Crystal & Case & Method & Local magnetic moment in the atomic spheres of the S at 106.12 fs [μB] & Local magnetic moment in the atomic spheres of the S at 130.12 fs [μB] & Local magnetic moment in the atomic spheres of the S at 151.12 fs [μB] & Local magnetic moment in the atomic spheres of the S at 172.12 fs [μB] \\
\hline
monolayer of MoS2, then modified (S replaced by 2 O: 2.9 per nm²) & recoil ejection of S from the surface, S atom 2.17 Å below the topmost atom, with 4 S-Mo bonds to the surface, 7.75 eV recoil along the outward surface normal, 1.40 nm² cell, 0 K, single trajectory & r²SCAN molecular dynamics & 1.10 & 1.12 & 1.13 & 1.13 \\